r2SCAN+rVV10 run on ScBiS₂ (C2/c) finished: net magnetization = 0.00 μ_B/atom
HSE06 run on monoclinic lithium metastannate finished: net magnetization = 0.00 μ_B/atom
r2SCAN run on rhombohedral gallium(III) fluoride finished: net magnetization = 0.00 μ_B/atom
r2SCAN run on Cu2Ga2Te3S (C2) finished: net magnetization = 0.00 μ_B/atom
r2SCAN run on CdRuSc₂ (P4/mmm) finished: net magnetization = 0.00 μ_B/atom
r2SCAN+rVV10 run on MoTaTi (I4mm) finished: net magnetization = 0.00 μ_B/atom
r2SCAN0 run on cubic barium titanium oxide finished: net magnetization = 0.00 μ_B/atom
HSE06 run on zinc-blende cadmium(II) sulfide finished: net magnetization = 0.00 μ_B/atom
r2SCAN run on Cu₃PdSr₄ (Pmm2) finished: net magnetization = 0.00 μ_B/atom
HSE06 run on CsCd4As3 (P4/mmm) finished: net magnetization = 0.00 μ_B/atom
r2SCAN+rVV10 run on chalcopyrite Ga₀.₅Al₀.₅As (I-42d) finished: net magnetization = 0.00 μ_B/atom
r2SCAN run on MnCu₂S₃ (Fdd2) finished: net magnetization = 0.50 μ_B/atom
r2SCAN+rVV10 run on EuCd2I6 (P-31m) (remark: the magnetic order is undecided) finished: net magnetization = 0.78 μ_B/atom
r2SCANh run on MoSc₂O₆ (P4₂/mnm) finished: net magnetization = 0.00 μ_B/atom
r2SCAN run on Y2IrZn (P21/m) finished: net magnetization = 0.00 μ_B/atom
r2SCAN run on V₂NbB₆ (P6/mmm) finished: net magnetization = 0.00 μ_B/atom